PBEsol+DMFT predicts that VBPO (space group P4/nmm) has a largest lasting moment of a d shell in the paramagnet of 2.439 μB and a largest instantaneous moment of a d shell of 2.650 μB.
PBEsol+DMFT predicts that Pd<sub>2</sub>FeSe<sub>2</sub> (space group Ibam) (-2.4% axial strain in the [010] direction) has a largest lasting moment of a d shell in the paramagnet of 0.550 μB, a largest instantaneous moment of a d shell of 1.873 μB and a mass enhancement of the quasiparticles of 1.573.